DFT results

chalcopyrite-type CuPN₂, Fe-for-P substitution (Fe_P), substituted fraction x = 1/8 | r²SCAN (remark: doubtful) | substitutional energy: 1.9 eV
CoTeO3 (Pnma), (001) surface, 10.5 Å film | r2SCAN+rVV10 (remark: not the ground state) | net magnetization: 0.6 μB/atom